We ran PBEsol+U on BaPtO3 (space group P63/mmc) and found that its electron effective mass is 0.88 m_e.